Simulation summary

Compound	Symmetry	Case	Theory	Result
CTe2	Pbcn	-	r2SCAN+D3(BJ)	ΔH_f 1.13 eV per atom
Ti3Co2Au3	P-62m	at 8 GPa	PET-OMAD-S (machine-learned potential)	mean atomic volume 13.9 Å³/atom